SbAlNP (space group P3m1) (in the GaAlNP lattice) was studied in DFT-PBEsol, where its mean distance to the nearest neighbour equals 2.003 Å and its mean distance from the Sb site to its 4 nearest neighbours equals 2.199 Å.
Within rev-vdW-DF2, LaAlPb (space group I41md) is found to have a density of states within about 0.2 eV of the Fermi level of 0.410 states/eV per atom.
Within DFT-PBE, ZrSiO₄ (space group Cmmm) (under 6 GPa pressure) is found to have a hole mass (harmonic mean over directions) of 1.713 m_e.
Within PET-OMAD-S (machine-learned potential), Na₆CdI₈ (space group Fm3̄m) is found to have a shear modulus (Hill average) of 9.29 GPa, a Young's modulus (Hill average) of 22.33 GPa, an elastic constant C11 of 29.86 GPa, an elastic constant C12 of 3.81 GPa, an elastic constant C44 of 7.38 GPa and a Poisson's ratio (Hill average) of 0.202.